Compound, Symmetry, Method, net magnetic moment μ [Bohr magnetons per atom]
SrSnSi5N8, Pmn21, HSE06, 0.00
CuPt5As, "P4/mmm, tetragonal", r2SCAN+rVV10, 0.00
TiVC2, R-3m, r²SCAN, 0.00
AlTi3H, "Pm-3m, cubic", r²SCAN, 0.00
Ni8Ge8Te7SeO48, "P312, trigonal", r2SCAN+U, 0.00
AuCuSrO4, "C2/c, monoclinic", HSE06, 0.00
PbVNi2, "Cmmm, orthorhombic", r²SCAN, 0.00
RuAsP3, "P1, triclinic", r2SCAN+rVV10, 0.00
FeOF, "Pnma, orthorhombic", r2SCAN+U, 0.00
NaPtCu, Imma, r²SCAN, 0.00
Ge2Se3, "R-3m, rhombohedral", r2SCAN+rVV10, 0.00
W7In8Se15S7, "R3, rhombohedral", r2SCANh, 0.00